Computed values

| Formula | Space group | Functional | Remark | Result |
|---|---|---|---|---|
| full-Heusler Ru₂CrSi(1 1 0) | - | DFT (r2SCAN) | - | adsorption energy of CO by r2SCAN -2.158 eV |
| Ag₂ZnSnTe₄ | I4̄ | the Wannier-Mott model (on r2SCAN's masses and permittivity) | by the Wannier-Mott model | calculated binding energy of the exciton that the optical gap counts 0.00 eV |